Computed values

Formula, Space group, System, Method, Work function φ [eV]
AuAg8, I4/mmm, "(100) surface, 17.2 Å film", r2SCAN+SOC, 4.16
BaAgCuSb2, -, "slab cut parallel to the (100) plane, thickness ≈ 7 Å, indices referred to the ordered cell, Li substituted for the outermost Cu", HSE06 hybrid DFT, 3.98